Simulation summary

formula  system  theory  cubic anharmonicity of the forces at classical thermal amplitudes as a percentage of the harmonic term  4ph percentage of the scattering rate of heat-carrying modes  coherences' conductivity κC as a percentage of total lattice thermal conductivity
ussingite (Na2AlSi3O9H)  at T = 300 K  r2SCAN  14  20  30